DFT-HSE06 run on BaMg₂LaFe (#123), -1% equibiaxial strain in (001) finished: density of states N(E) averaged over approximately E_F ± 0.2 eV = 0.489 states/eV per atom
mBEEF run on VClBr3 (Pmn21), at 2 GPa finished: density of states N(E) averaged over approximately E_F ± 0.2 eV = 0.837 states/eV per atom, spin polarisation in the vicinity of the Fermi level = 100 %, largest atomic spin magnetic moment = 1.271 μB
optB88-vdW run on TaSSe, nanosheet, fixed MoSSe cell finished: density of states N(E) averaged over approximately E_F ± 0.2 eV = 0.842 states/eV per atom
DFT-PBEsol run on AgCu₃ (#59) finished: density of states N(E) averaged over approximately E_F ± 0.2 eV = 0.294 states/eV per atom